Computed values

formula  system  method  remark  result
amorphous In-Zn oxide (In:Zn = 1:3)  Zn atom (bonded to 4 O at 1.97 to 2.00 Å) (the higher in coupling of 2 such), defect-free, quenched sample 1  HSE06 on r2SCAN geometries  such values missed their lab check; a learned potential made the glass  ⁶⁷Zn quadrupolar coupling constant C_Q 13.2 MHz
In-Ga-Zn oxide (amorphous, 4:2:3 metal atomic ratio)  Zn atom (bonded to 4 O; 3.86 Å from the defect) at an O vacancy holding one H (charge +1; as H on metal; the missing O was bonded to 3 In and 1 Zn; nearest metals In at 1.9 Å, Zn at 2.0 Å, In at 2.5 Å, In at 3.1 Å and Zn at 3.5 Å)  DFT (r2SCAN)  such values missed their lab check; a learned potential made the glass  ⁶⁷Zn quadrupolar coupling constant C_Q 34.6 MHz; electric field gradient asymmetry parameter 0.46
amorphous InGaZnO4  Zn atom (neighbours O at 1.90, 1.96 and 1.99 Å; H at 1.63 Å; nearest metal Ga at 2.95 Å; 1.63 Å from the defect) at an O vacancy holding one H (charge +1; as H on metal; the missing O was bonded to 3 In and 1 Zn; nearest metals Zn at 1.8 Å, In at 2.2 Å, In at 2.3 Å, In at 2.5 Å and Zn at 3.0 Å)  DFT (r2SCAN)  such values missed their lab check; a learned potential made the glass  ⁶⁷Zn quadrupolar coupling constant C_Q -14.0 MHz; electric field gradient asymmetry parameter 0.58
In-Zn-O in the amorphous phase (In:Zn at. ratio 2:1)  Zn atom (bonded to 4 O; 2.76 Å from the defect) (the lower in coupling of 2 such) at an O vacancy holding two H (charge +2; as one H on metal and a hydroxyl; the missing O was bonded to 2 In and 2 Zn; nearest metals In at 2.0 Å, Zn at 2.1 Å, In at 2.7 Å, Zn at 3.3 Å and Zn at 3.4 Å)  DFT (r2SCAN)  such values missed their lab check; a learned potential made the glass  ⁶⁷Zn quadrupolar coupling constant C_Q -32.0 MHz; electric field gradient asymmetry parameter 0.21
In-Ga-Zn oxide (amorphous, 3:1:2 metal atomic ratio)  Zn atom (bonded to 4 O; 2.54 Å from the defect) at an O vacancy (charge +2; the missing O was bonded to 2 In and 2 Zn; nearest metals Zn at 2.1 Å, In at 2.4 Å, In at 2.5 Å, Zn at 2.5 Å and In at 3.2 Å)  HSE06 on r2SCAN geometries  such values missed their lab check; a learned potential made the glass  ⁶⁷Zn quadrupolar coupling constant C_Q 21.0 MHz
In-Ga-Zn oxide (amorphous, 5:1:3 metal atomic ratio)  Zn atom (neighbours O at 1.88, 1.97, 1.98 and 2.17 Å; nearest metal In at 2.90 Å; 3.97 Å from the defect) at interstitial H (charge +1; as a hydroxyl; nearest metals In at 2.5 Å, In at 2.5 Å, In at 3.0 Å, In at 3.0 Å and In at 3.0 Å)  LAK on r2SCAN geometries  such values missed their lab check; a learned potential made the glass  ⁶⁷Zn quadrupolar coupling constant C_Q 47.0 MHz; electric field gradient asymmetry parameter 0.44
In-Zn-O in the amorphous phase (In:Zn at. ratio 1:5)  Zn atom (bonded to 4 O at 1.92 to 2.06 Å) (the lower in coupling of 2 such), defect-free, quenched sample 1  DFT (r2SCAN)  such values missed their lab check; a learned potential made the glass  ⁶⁷Zn quadrupolar coupling constant C_Q -20.0 MHz; electric field gradient asymmetry parameter 0.62
In-Ga-Zn oxide (amorphous, 2:1:3 metal atomic ratio)  Zn atom (bonded to 4 O; 3.64 Å from the defect) at interstitial H (charge -1; as H on metal; nearest metals Zn at 1.7 Å, In at 2.0 Å, Zn at 3.0 Å, In at 3.0 Å and Zn at 3.5 Å)  HSE06 on r2SCAN geometries  such values missed their lab check; a learned potential made the glass; usually not the lowest form at this charge  ⁶⁷Zn quadrupolar coupling constant C_Q -28.6 MHz
In-Ga-Zn oxide (amorphous, 1:3:2 metal atomic ratio)  Zn atom (bonded to 5 O; to 4 O without the defect; 3.87 Å from the defect) at interstitial H (charge -1; as a hydroxyl; nearest metals Ga at 2.3 Å, Zn at 2.5 Å, Ga at 2.8 Å, Zn at 2.8 Å and Ga at 2.9 Å)  HSE06 on r2SCAN geometries  such values missed their lab check; a learned potential made the glass; metals trap two of the electrons, and in HSE06 such forms are almost never as stable as charge +1  ⁶⁷Zn quadrupolar coupling constant C_Q 9.7 MHz
In-Ga-Zn oxide (amorphous, 2:2:1 metal atomic ratio)  Zn atom (neighbours O at 1.91, 1.97, 2.00 and 2.07 Å; nearest metal Ga at 3.11 Å; 2.37 Å from the defect) at interstitial H (charge +1; as a hydroxyl; nearest metals Zn at 2.4 Å, Zn at 2.4 Å, In at 2.7 Å, In at 3.4 Å and Ga at 3.5 Å)  LAK on r2SCAN geometries  such values missed their lab check; a learned potential made the glass  ⁶⁷Zn quadrupolar coupling constant C_Q -16.3 MHz; electric field gradient asymmetry parameter 0.61
In-Ga-Zn oxide (amorphous, 1:1:2 metal atomic ratio)  Zn atom (bonded to 4 O; 3.92 Å from the defect) at an O vacancy (charge +2; the missing O was bonded to 2 In and 2 Zn; nearest metals In at 2.0 Å, Zn at 2.4 Å, In at 2.5 Å, Zn at 3.2 Å and Zn at 3.3 Å)  DFT (r2SCAN)  such values missed their lab check; a learned potential made the glass; includes a lasting rearrangement of the glass  ⁶⁷Zn quadrupolar coupling constant C_Q -32.1 MHz; electric field gradient asymmetry parameter 0.54
Ga-Zn-O in the amorphous phase (Ga:Zn at. ratio 5:1)  Zn atom (bonded to 4 O at 1.86 to 2.06 Å), defect-free, quenched sample 2  LAK on r2SCAN geometries  such values missed their lab check; a learned potential made the glass  ⁶⁷Zn quadrupolar coupling constant C_Q 25.0 MHz
In-Ga-Zn oxide (amorphous, 1:3:6 metal atomic ratio)  Zn atom (bonded to 5 O at 1.93 to 2.43 Å), defect-free, quenched sample 3  r2SCAN with semicore states  such values missed their lab check; a learned potential made the glass  ⁶⁷Zn quadrupolar coupling constant C_Q -24.3 MHz
In-Ga-Zn oxide (amorphous, 1:1:4 metal atomic ratio)  Zn atom (bonded to 4 O; 1.97 Å from the defect) at an O vacancy (charge 0; the missing O was bonded to 1 In, 1 Ga and 1 Zn; nearest metals In at 1.9 Å, Zn at 2.0 Å, Ga at 2.0 Å, Zn at 3.2 Å and Zn at 3.3 Å)  LAK on r2SCAN geometries  such values missed their lab check; a learned potential made the glass; it may ionize in a larger cell  ⁶⁷Zn quadrupolar coupling constant C_Q 17.3 MHz
Ga-Zn-O in the amorphous phase (Ga:Zn at. ratio 1:1)  Zn atom (bonded to 4 O; to 3 O without the defect; 3.50 Å from the defect) at an O vacancy (charge +2; the missing O was bonded to 2 Ga and 1 Zn; nearest metals Ga at 1.9 Å, Ga at 2.0 Å, Zn at 2.2 Å, Zn at 3.1 Å and Ga at 3.2 Å)  LAK on r2SCAN geometries  such values missed their lab check; a learned potential made the glass; the sign means little, as η is near 1  ⁶⁷Zn quadrupolar coupling constant C_Q -31.8 MHz
amorphous Ga-Zn oxide (Ga:Zn = 1:2)  Zn atom (bonded to 4 O; 2.59 Å from the defect) at an O vacancy (charge 0; the missing O was bonded to 2 Ga and 2 Zn; nearest metals Ga at 1.6 Å, Ga at 1.7 Å, Zn at 2.6 Å, Zn at 2.8 Å and Zn at 3.3 Å)  HSE06 on r2SCAN geometries  such values missed their lab check; a learned potential made the glass; includes a lasting rearrangement of the glass  ⁶⁷Zn quadrupolar coupling constant C_Q 28.3 MHz